Computed values

* Mo diffusion along the Σ13 (31-40)[0001] symmetric tilt grain boundary in hcp Ru: GGA-PBEsol (remark: the same calculation in r2SCAN missed its lab check) E_seg relative to the most stable bulk Ru site (negative = bound) -0.44 eV